When the complex formed by a substitutional B impurity at the Al site and a substitutional C impurity at the N site in aluminium nitride (charge +2, spin 1/2, about Cs symmetry, nucleus: Al with 4 N at 1.88 to 1.93 Å, 4.97 Å from the atom with the most spin, mean of 2 alike) is calculated with PBEsol on HSE06 geometries (remark: the sign means little, as η is near 1), the quadrupole coupling constant C_Q(²⁷Al) is 2.30 MHz.
When the complex formed by a substitutional C impurity at the O site and a substitutional Hf impurity at the Al site in corundum (aluminium oxide) (charge 0, spin 1/2, about C1 symmetry, nucleus: Al with 5 O at 1.87 to 2.06 Å and 1 C at 1.91 Å, 1.91 Å from the atom with the most spin) is calculated with r2SCAN on HSE06 geometries, the quadrupole coupling constant C_Q(²⁷Al) is -13.3 MHz and the Voronoi atomic spin population ρ is 0.002 electrons.